According to DFT (PBEsol), a neutral S vacancy (3-fold site) in BaScAuS3 (space group Cmcm) (36-atom cell, from the pure elements) has a formation energy of 1.84 eV.
At the MS0 level, a neutral S-on-C antisite in Zr4InC2S (space group P-6m2) (32-atom cell, from the pure elements) (remark: doubtful: it includes the strain energy of another functional's geometry) shows a formation energy of -0.28 eV.
According to DFT (r2SCAN), the neutral v$_\text{Ta}$ defect in TaHf$_{3}$C$_{2}$N$_{2}$ (space group Cmmm, #65) (32-atom supercell, referenced to the pure elements) has a formation energy of 1.98 eV.
According to DFT (r2SCAN), the neutral point defect V_Rb (site 2 of 2) in ordered Rb0.8K0.2I (space group Immm, #71) (relative to the pure elements, supercell of 30 atoms) has a formation energy of 4.83 eV.